| Crystal | Space group | Method | Volume [Å³ per atom] |
|---|---|---|---|
| VW3Pd2 | No. 99 | r²SCAN | 15.1 |